First-principles data

FePd2Be3 in P4/mmm by r2SCAN => crystallographic density Dx 7.84 g/cm3, energy of cohesion 4.40 eV/atom
hexagonal divanadium nitride by r2SCAN => crystallographic density Dx 6.21 g/cm3, energy above the lowest-energy combination of other phases -119 meV/atom, energy of cohesion 5.80 eV/atom, D(EF) 0.51 per eV per atom [expt.: density = 5.99 g/cm³ (specific gravity)]
Nb12Mn12Ge3Si5B4 in P-6 by r2SCAN => crystallographic density Dx 7.34 g/cm3, energy above the lowest-energy combination of other phases 51 meV/atom, energy of cohesion 5.38 eV/atom, D(EF) 0.57 per eV per atom
Fe(OH)Br in C2/m by r²SCAN+U+rVV10 => crystallographic density Dx 4.31 g/cm3, energy above the lowest-energy combination of other phases -45 meV/atom
RbCl4F5 in I4/m by r2SCAN => crystallographic density Dx 2.45 g/cm3, energy above the lowest-energy combination of other phases 83 meV/atom, energy of cohesion 2.00 eV/atom
Th3Ni3Bi4 in R3m by r2SCAN => crystallographic density Dx 10.09 g/cm3, energy above the lowest-energy combination of other phases 248 meV/atom, energy of cohesion 4.55 eV/atom, D(EF) 0.08 per eV per atom
Mn9Fe in P4/mmm by r2SCAN => crystallographic density Dx 6.42 g/cm3, energy above the lowest-energy combination of other phases 23 meV/atom, energy of cohesion 3.35 eV/atom, D(EF) 0.80 per eV per atom
ZrSi3 in Pmma by r2SCAN => crystallographic density Dx 4.14 g/cm3, energy above the lowest-energy combination of other phases 45 meV/atom, energy of cohesion 5.37 eV/atom, D(EF) 0.19 per eV per atom
Al5C4 in R3m, no spin by r2SCAN => crystallographic density Dx 2.89 g/cm3, energy of cohesion 5.44 eV/atom, D(EF) 0.327 per eV per atom
NaAuHfO3 in C2/m by r2SCAN => crystallographic density Dx 8.94 g/cm3, energy above the lowest-energy combination of other phases 54 meV/atom, energy of cohesion 5.59 eV/atom
black orthorhombic caesium lead triiodide by r²SCAN+rVV10 => crystallographic density Dx 5.12 g/cm3, energy above the lowest-energy combination of other phases 26 meV/atom, energy of cohesion 2.82 eV/atom
Li9Al13Cr6O30 in P-1 by r²SCAN+U => crystallographic density Dx 3.88 g/cm3, energy above the lowest-energy combination of other phases 109 meV/atom, D(EF) 0.07 per eV per atom
BeMnSiO4(OH) in P21/c by r2SCAN => crystallographic density Dx 3.40 g/cm3, energy above the lowest-energy combination of other phases 25 meV/atom, energy of cohesion 5.55 eV/atom
LiInF4 in P2/c by r2SCAN => crystallographic density Dx 4.78 g/cm3, energy of cohesion 4.18 eV/atom
NaTiVO5 in P21/c, no spin by r2SCAN => crystallographic density Dx 3.36 g/cm3, energy of cohesion 5.89 eV/atom
Rb2SrBeH6 in Fm-3m by r2SCAN => crystallographic density Dx 3.14 g/cm3, energy above the lowest-energy combination of other phases 248 meV/atom, energy of cohesion 2.32 eV/atom
Mg2AlBO4F2 in Pnma by r2SCAN => crystallographic density Dx 3.48 g/cm3, energy above the lowest-energy combination of other phases 55 meV/atom, energy of cohesion 5.85 eV/atom
alpha-tin(II) oxide in P4/nmm by r²SCAN+rVV10 => crystallographic density Dx 6.52 g/cm3, energy of cohesion 4.58 eV/atom, D(EF) 0.019 per eV per atom [expt.: density = 6.446 g/cm³ (tetragonal, 273 K), cohesive energy = 833 kJ/mol, or 4.32 eV per atom (heats of formation)]
Mn2IrCuSb2 in I-42d by r2SCAN => crystallographic density Dx 8.94 g/cm3, energy above the lowest-energy combination of other phases 9 meV/atom, energy of cohesion 4.05 eV/atom, D(EF) 0.28 per eV per atom
InAl2MoO6 in P-3m1 by r2SCAN => crystallographic density Dx 5.63 g/cm3, energy of cohesion 5.72 eV/atom
PaNiAg4 in Cmcm by r2SCAN => crystallographic density Dx 11.37 g/cm3, energy above the lowest-energy combination of other phases 32 meV/atom, energy of cohesion 3.83 eV/atom, D(EF) 0.55 per eV per atom
ZnPdV2O6 in P2/m by r²SCAN+U => crystallographic density Dx 5.52 g/cm3, energy above the lowest-energy combination of other phases 232 meV/atom, D(EF) 0.19 per eV per atom
PtRh2Se5 in P-1, no spin by r²SCAN+rVV10 => crystallographic density Dx 8.45 g/cm3, energy of cohesion 4.31 eV/atom, D(EF) 0.293 per eV per atom
NiSnTe3 in R-3 by r²SCAN+rVV10 => crystallographic density Dx 6.90 g/cm3, energy above the lowest-energy combination of other phases 164 meV/atom, energy of cohesion 3.27 eV/atom, D(EF) 0.62 per eV per atom